compound  symmetry  theory  average volume per atom [Å³/atom]
Y2Ni4AgGe3  P-4m2  r²SCAN  16.2
Li2MgUTe4  P2/m  r²SCAN+rVV10  27.5